Computed values

The (11-20) surface of CsRbHCl in R3m (4.5 Å film) was studied in HSE12s, where its calculated band gap equals 3.65 eV.
TiSnS3Se in Cm was studied in GAM, where its calculated band gap equals 0.00 eV.
Within optB86b-vdW, a free-standing 2D crystal of CuAsSe2 in Pnma (2 layers) is found to have a calculated band gap of 0.00 eV.
The (101) surface of Ti4GeSi in P4/mcc (3.9 Å film) was studied in N12, where its calculated band gap equals 0.00 eV.
Within HSE06, HfZr2N in Cmc21 is found to have a calculated band gap of 0.00 eV.
Within HSE06, MgRh2Ni in I-4m2 is found to have a calculated band gap of 0.00 eV.
The (0001) surface plane of C40 CrSi2 in P6222 (10.5 Å film) was studied in LDA, where its calculated band gap equals 0.00 eV. Experimentally, bulk CrSi2 (P6222) has a band gap of 0.3 eV (approximate).
The (11-20) surface plane of GeHfO3 in R3m (11.5 Å film) was studied in r2SCAN, where its calculated band gap equals 3.26 eV.
A (110) surface slab of CaHg (about 10 Å thick, with Mg for the outermost Hg) was studied in PBEsol, where its calculated band gap equals 0.00 eV.
The (100) surface of TiPtSi2 in Pmn21 (6.0 Å film) was studied in r2SCAN, where its calculated band gap equals 0.00 eV.
A (110) surface slab of BaCaZn (about 11 Å thick, with La for the outermost Ba) was studied in r2SCAN, where its calculated band gap equals 0.00 eV.
La8Bi2As3PTe2 in C2/m was studied in HSE12s, where its calculated band gap equals 0.00 eV.
Mg6S5Se in C2/m was studied in r2SCAN, where its calculated band gap equals 3.23 eV.
Within HSE06, the (101) surface of Rh5Zn in P4/mmm (7.8 Å film) is found to have a calculated band gap of 0.00 eV.
The (010) surface plane of Fe5Ir in Cmmm (8.6 Å film) was studied in HSE06, where its calculated band gap equals 0.00 eV.
ordered FeCu2Al2.5In1.5 in C2 was studied in PBEsol, where its calculated band gap equals 0.00 eV.
The (11-20) surface plane of SrAuAs in P-6m2 (4.4 Å film) was studied in N12-SX, where its calculated band gap equals 1.03 eV.
Nb4Ru8LiIn3 in Pm-3m was studied in r2SCAN, where its calculated band gap equals 0.00 eV.
ordered Pt3Si0.75Ge0.25 in Cm was studied in PBEsol, where its calculated band gap equals 0.00 eV.
Within PBEsol, a (001) surface slab of Pb2O3 (about 9 Å thick, with Sn for the outermost Pb) is found to have a calculated band gap of 0.72 eV.
The (10-11) surface of BaCu4P2 in R-3m (6.9 Å film) was studied in LDA, where its calculated band gap equals 0.00 eV.
Within HSE12s, the (001) surface plane of scheelite-type LiScF4 (7.5 Å film) is found to have a calculated band gap of 9.21 eV.
The (101) surface plane of CaCu8As4 in I4/m (10.7 Å film) was studied in HSE06, where its calculated band gap equals 0.00 eV.
ordered IrAsTe0.75Se0.25 in R3 was studied in PBEsol, where its calculated band gap equals 0.76 eV.
Within HSE06, ordered Ta0.8Nb0.2Mo in P4/mmm is found to have a calculated band gap of 0.00 eV.
Within PBEsol, the (100) surface plane of LaFeCN in P4/nmm (9.0 Å film) is found to have a calculated band gap of 0.00 eV.
Within HSE06, Mn2Fe4CoPd5 in Pmm2 (remark: not the ground state) is found to have a calculated band gap of 0.00 eV.
Mg2YNi in Cmcm was studied in HSE06, where its calculated band gap equals 0.00 eV.
Within HSE06, the (001) surface plane of MoIr2 in I41/amd (5.8 Å film) is found to have a calculated band gap of 0.00 eV.
Within r2SCAN, the (010) surface plane of ZrCuGa in Pnma (8.3 Å film) is found to have a calculated band gap of 0.00 eV.
The (110) surface plane of monoclinic V6C5 in C2/m (4.2 Å film) was studied in PBEsol, where its calculated band gap equals 0.00 eV. In the lab, bulk V6C5 (phase not stated) shows a band gap of 0 eV (metallic, no gap).
Within LAK, the (110) surface plane of LiCaCoH6 in F-43m (4.7 Å film) is found to have a calculated band gap of 3.17 eV.